clean W(110) surface, reaction SiH2(NEt2)2 → SiH(NEt2)2* + H* (SiH2(NEt2)2 = bis(diethylamino)silane) at a full inhibitor layer of aniline (bound by aniline → C6H6N* + ½ H2; 2.0 per nm²), less one molecule per cell,, 1.48 nm² cell by r2SCAN+rVV10 → Bader charge of the reacting W atom at the transition state 0.13 e, Bader charge of the reacting Si atom at the transition state 1.81 e, Bader charge of the reacting H atom at the transition state -0.38 e